First-principles data

PBEsol on HSE06 geometries run on monoclinic HfO₂, fluorine–titanium complex (F_{O}–Ti_{Hf}), charge -1, spin 1, on the O site with 3 Hf at a mean 2.08 Å, about C1 symmetry, nucleus: O with 2 Hf at 1.98 to 2.06 Å and 1 Ti at 2.13 Å, 2.13 Å from the atom with the most spin finished: isotropic ¹⁷O hyperfine constant A_iso = 2.64 MHz, ¹⁷O anisotropic hfi parameter (A∥ − a)/2 = -0.62 MHz, Voronoi spin population of the atom = 0.019 electrons
LC-ωPBE-D3(BJ)/SMD//B3LYP-D4 run on the aqueous cleavage of the Si-Si bond of Si(SiH3)F2-SiH3 (a cluster model of silicon) by HF2⁻, 6 further explicit waters, etchant at 1 mol/L, associative path (remark: this method missed its lab check) finished: Gibbs free energy of the product complex relative to the separated reactants at 25 °C = -117.8 kJ/mol
RPBE//r2SCAN+rVV10 run on (011̄2) InF₃ surface, ligand transfer F* + SnCl4 → Cl* + SnFCl3, which hands Cl to a top In atom (originally bonded to 6 F), 1.17 nm² cell (remark: r2SCAN+rVV10 missed its lab check on barriers; a higher saddle may lie on the way; a lower path may exist; a more strongly bound state lies off this path; the barrier may be largely the molecule's release from another site; the saddle may be that of another motion) finished: overall barrier height with desorption, max(Ej − Ei) for state j after state i = 0.49 eV
HSE06//r2SCAN+rVV10 run on (001) surface of anatase TiO₂, initially clean, following adsorption of 10.9 HF nm⁻², removal of one surface atom as TiF4(g), 1.28 nm² cell (remark: not checked against measurements; a rebuilt layer, which a real surface needn't reach; an upper bound; the starting surface has a lower form) finished: lowest removal energy found among the sites, with any ligands supplied by the surface = 2.23 eV
HISS run on GaSb, vanadium replacing gallium, net spin 2 μB at charge 0 and 3 μB at charge -1 finished: configuration-coordinate difference ΔQ between the q = 0 and q = -1 equilibrium geometries = 3.19 amu^½ Å, largest atom displacement on changing charge state, 0/-1 = 0.19 Å
r2SCAN molecular dynamics run on single free layer of graphene, one impact of a neutral 25 eV Ar atom, incident along the normal, aimed at a point 0.1 Å from the highest C atom, on a line that passes 0.10 Å from C at the top and 1.36 Å from C at the top, slab at 0 K, depths below the host's highest atom, negative above it (remark: one trajectory, not a mean) finished: distance between the projectile and the closest atom at time 71.9 fs = 2.96 Å, distance between the projectile and the closest atom at time 95.3 fs = 3.22 Å
PBEsol on rescaled r2SCAN geometries run on one additional C atom incorporated in an amorphous W₆₄B₂₀N₁₆ matrix, in one cell, at the most stable site, with nearby atoms W 2.12, W 2.12, W 2.13, W 2.13, W 2.21, W 2.21 Å away, without zero-point energy (remark: not checked against measurements; a cell of the glass isn't fully settled; a learned potential made the glass) finished: Es at the most stable site per atom (diamond reference) = -0.32 eV
r2SCAN+rVV10 run on ZrO₂(1̄11) (monoclinic, clean surface), surface O atom (bonded to 2 Zr, and to Si of the adsorbate; level with the adsorbate-free surface's top heavy atom) beside intact adsorbed SiCl4, coverage 0.75 per nm² (remark: at best metastable, as a reacted form is lower) finished: d_min(O–Zr) = 2.14 Å, d_max(O–Zr) = 2.19 Å, O–Si bond length to the adsorbate = 1.68 Å
CCSD(T)//ωB97X-D3(BJ) run on gas-phase ion-pair formation e⁻ + Co(CO)(NO)(NCMe) → Co(CO)(NCMe)⁺ + NO⁻ + e⁻, NCMe: acetonitrile (remark: not checked against measurements; some of this molecule's thresholds have a large triples correction) finished: thermochemical onset at 0 K = 7.63 eV
rev-vdW-DF2//r2SCAN+rVV10 run on α-cristobalite SiO₂(101) with a single-silanol density of 4.9 nm⁻², reaction O-H* + ZrBr4 → O-ZrBr3* + HBr (first ligand exchange), 1.63 nm² cell (remark: not checked against measurements) finished: reactant adsorption energy (negative if bound) = -0.92 eV, reaction energy with reactants and products at infinite separation = -0.34 eV, reaction energy from separated reactants to separated products at the most favorable site found = -0.49 eV, reaction energy from isolated reactants to adsorbed products (before desorption) = -0.62 eV, desorption energy of the gaseous byproduct = 0.28 eV
PBEsol on rescaled r2SCAN geometries run on IrSi [Pnma], Cl bound to the Si vacancy, Cl next to 6 Ir and 2 Si, including the vacancy's formation, Cl taken from HCl with release of H2, removed Si referred to the pure element (remark: not checked against measurements) finished: solution energy without ZPE correction = 4.69 eV, solution energy E_sol with r²SCAN ZPE = 4.68 eV
DFT (r2SCAN) run on Ga vacancy with added H near the interface of amorphous SiO2 on β-Ga2O3(-201), 2.5 Å into the β-Ga2O3 from interface 1 (remark: one site in one model; includes a wider rearrangement of the stack; not checked against measurements) finished: binding energy (positive if bound) relative to interstitial H 5.2 Å into the β-Ga2O3 (Fermi level at the VBM of β-Ga2O3) = 0.39 eV
r2SCAN ΔSCF run on amorphous oxide of In and Ga in the atomic ratio 1:2, O atom (neighbours Ga at 1.86 Å (which has 4 O), Ga at 1.86 Å (4 O), In at 2.19 Å (5 O); 3.72 Å from the defect) at an O vacancy (charge 0; the missing O was bonded to 1 In and 2 Ga; nearest metals Ga at 1.6 Å, In at 1.7 Å, Ga at 1.9 Å, Ga at 3.0 Å and Ga at 3.4 Å) (remark: not checked against measurements; a learned potential made the glass) finished: O 1s core-level shift (CLS) from the mean O binding energy in the pristine film = 0.27 eV
DFT (r2SCAN) run on amorphous indium gallium zinc oxide with an atomic ratio of In:Ga:Zn = 2:1:3, O atom (bonded to 2 In and 1 Zn; 1.62 Å from the defect) at interstitial H (charge -1; as a hydroxyl; nearest metals Zn at 2.2 Å, In at 2.4 Å, In at 2.6 Å, Zn at 2.7 Å and Zn at 2.8 Å) (remark: not checked against measurements; a learned potential made the glass; it may ionize in a larger cell; metals trap two of the electrons, and in HSE06 such forms are almost never as stable as charge +1; without the cell's charged background, about 0.2 eV higher per unit of positive charge; with the core hole its sign may differ) finished: initial-state ΔBE(O 1s) vs. the O mean in the defect-free film = -0.48 eV, ΔEB(O 1s, initial state) with respect to the same site in the defect-free cell = 0.04 eV
LAK on r2SCAN geometries run on amorphous oxide of In and Zn in the atomic ratio 2:1, O atom (bonded to 2 In and 2 Zn; 2.84 Å from the defect) at an O vacancy holding one H (charge +1; as H on metal; the missing O was bonded to 3 In; nearest metals In at 2.1 Å, In at 2.2 Å, In at 2.5 Å, Zn at 3.1 Å and Zn at 3.1 Å) (remark: such values missed their lab check; a learned potential made the glass) finished: ¹⁷O NMR quadrupolar coupling parameter C_Q = 2.74 MHz
RPBE ΔSCF on r2SCAN+rVV10 geometries run on Pt(111) (clean surface), Cl atom (bonded to 3 Pt of the surface) of the adsorbed product of the step AlCl3 → AlCl2* + Cl*, coverage 0.94 per nm² (remark: not checked against measurements; the program warned about the relaxation's electronic state; the product may have lower forms) finished: ΔBE(Cl 2p3/2) vs. Cl bonded to Al in AlCl₃(g) (adsorbate-free surface work function Φ added) = -2.27 eV
PBEsol on r2SCAN+rVV10 geometries run on freestanding (101)-oriented tetragonal ZrO₂ (P42/nmc) thin film with a thickness of 6 cation layers, indexed on a 3.6 × 3.6 × 5.2 Å cell, with 2 H2O taken up on each face, doped with 2 Y for Zr and 1 O vacancy per 45 Å² cell, dopants in the middle layers (remark: not checked against measurements; sensitive to the arrangement of H) finished: abs. change in face-to-face E_vac offset (doped vs. undoped) = 0.33 eV
HSE06 ΔSCF on r2SCAN+rVV10 geometries run on hydroxyl-covered wurtzite-type ZnO(0001) bearing 5.6 bridge-bonded OH groups per square nanometer, F atom (bonded to Mo, and to Zn of the surface) of intact adsorbed MoF6, coverage 0.92 per nm² (remark: not checked against measurements; the slab has an unscreened polarization field; partly dissociated, with a bond stretched by over 18%; a bond of the surface opens) finished: F 1s BE shift (reference: F attached to Mo in MoF₆ vapor) = -6.08 eV
harmonic transition-state theory on r2SCAN+rVV10//rev-vdW-DF2 run on reaction MoO2(acac)2* → MoO2(acac)* + acac* on Mo(110) precovered with 1.7 acac per nm², 1.75 nm² cell, acac: acetylacetonate (remark: the same calculation in rev-vdW-DF2 missed its lab check on clean surfaces' barriers; the layer rearranges into a higher form than its reference, and a lower one may exist; the search may have missed a lower arrangement of the layer; may be too fast, as any rise to the separated fragments isn't counted) finished: log₁₀ of the forward rate constant kf (s⁻¹) at 200 °C = 0.0, log₁₀ of the forward rate constant kf (s⁻¹) at 300 °C = 2.3, log₁₀ of the forward rate constant kf (s⁻¹) at 400 °C = 3.9, common logarithm of the reaction probability per surface collision from the gas phase at 300 °C, layer blocking not included = 0.0
harmonic transition-state theory on RPBE//rev-vdW-DF2 run on Ni(iPr-amd)2* -> Ni(CH₃CH(CH₃)NC(CH₃)NC(CH₃)CH₃)(iPr-amd)* + H* on NiAl(110) (Al/Ni termination) precovered with 7.3 CH₃ per nm², 1.64 nm² cell, iPr-amd: N,N'-diisopropylacetamidinate (remark: may be too fast, as any rise to the separated fragments isn't counted) finished: common logarithm of the reaction probability per surface collision from the gas phase at 300 °C, layer blocking not included = -29.4
PBEsol ΔSCF on HSE06 geometries run on Al₂O₃-on-GaN heterostructure with (0001) substrate orientation, Al atom (bonded to 1 H at 1.61 Å and 3 O at 1.71 to 1.80 Å; bonded to the added H; 4.3 Å into the amorphous Al2O3 from the interface at the Ga face (0001) of GaN) at interstitial H (charge -1; 3.3 Å into the amorphous Al2O3 from the interface at the Ga face (0001) of GaN) in a stack (remark: atoms' shifts narrowly missed their lab check; one small model of the interface; the glass has partly ordered; includes a wider rearrangement of the stack; the frozen core made Al's shifts 12% off in test molecules) finished: Al 2p binding energy shift with respect to the same atom without the defect = -0.53 eV, contribution of initial-state effects to the aluminum 2p XPS shift compared with the same atom without the defect = -0.38 eV, Al 2p chemical shift due to final-state effects, relative to the same atom in the defect-free system = -0.15 eV
DFT (r2SCAN) run on amorphous oxide of Ga and Zn in the atomic ratio 2:1, O atom (of a hydroxyl; neighbours Ga at 1.86 Å (which has 5 O), Ga at 1.93 Å (5 O); H at 0.994 Å; 0.99 Å from the defect) at interstitial H (charge -1; as a hydroxyl; nearest metals Ga at 2.4 Å, Ga at 2.4 Å, Ga at 2.7 Å, Zn at 2.8 Å and Ga at 3.1 Å) (remark: not checked against measurements; a learned potential made the glass; metals trap two of the electrons; includes a lasting rearrangement of the glass; without the cell's charged background, about 0.2 eV higher per unit of positive charge; with the core hole its sign may differ) finished: initial-state ΔBE(O 1s) vs. the O mean in the defect-free film = 0.51 eV, ΔEB(O 1s, initial state) with respect to the same site in the defect-free cell = 0.98 eV
r2SCAN on HSE06 geometries run on zinc-blende GaP [F-43m], O on P's site next to a vacancy of Ga, charge -1, spin 1/2, about C1 symmetry, nucleus: Ga with 4 P at 2.36 to 2.41 Å, 5.58 Å from the atom with the most spin (remark: the isotropic part lacks core polarization; in a test radical the isotropic part was over 25% off the all-electron value) finished: gallium-69 contact hyperfine constant = 37.4 MHz, b(⁶⁹Ga) (axial hf term, A∥ = a + 2b) = 8.62 MHz
rev-vdW-DF2 run on a bilayer of SnSSe (Se-Sn-S from the bottom) on PtSe2 in AbC AbC stacking, sites lettered from the bottom, anions in capitals, strained to a common lattice (remark: not checked against measurements) finished: valence band edge Ev relative to the vacuum above the top surface = -5.914 eV, E_CBM − E_vac (top side) = -5.583 eV